compound	symmetry	system	theory	result
GaAlSb2	P3m1	-	GGA-PBE	cell volume per atom 30.1 Å³/atom
Mg4SnSiO8	P3m1	+0.5% uniaxial strain along [0001]	LDA	hole effective mass (harmonic mean over directions) 3.436 m_e; elastic strain energy 0.239 meV atom⁻¹; uniaxial stress (+ tensile, − compressive) 1.382 GPa